Computed values

CdAs₂O₆ (cadmium metaarsenate) [P-31m, #162], (0001) face by DFT (r2SCAN) => surface energy 1.0 J/m2